| Formula | Theory | Remark | Reaction energy E_rxn, non-interacting separate adsorbates [eV] |
|---|---|---|---|
| the reaction COOH* → CO* + OH* on Al/Co-terminated CoAl(110) | optB88-vdW//rev-vdW-DF2 | not checked against measurements | -1.35 |
| the reaction MoO2NBr* → MoO2N* + Br* on Mo/N-terminated β-Mo2N(001) | RPBE//rev-vdW-DF2 | this method puts whole depositions too far uphill | -0.23 |